formula; space group; system; theory; remark; E_ads per H atom (vs. ½ H2, negative = exothermic, ZPE excluded) [eV]
Cu (copper); Fm-3m; self-supporting film (orientation (110), thickness 1.14 nm), 9 atomic layers thick, top surface covered by an ordered hydrogen overlayer at 5.5 atoms nm⁻²; RPBE on rescaled r2SCAN geometries; not checked against measurements; 0.03